Simulation summary

Formula & Space group & Theory & Energy separation between the two highest valence bands [eV] \\
\hline
K3Tl2GaBr6 & C2/m & r2SCAN+rVV10 & 0.11 \\